First-principles data

formula, functional, band gap by r2SCAN with spin-orbit coupling [eV]
defect chalcopyrite zinc indium telluride, r2SCAN with spin-orbit coupling, 1.09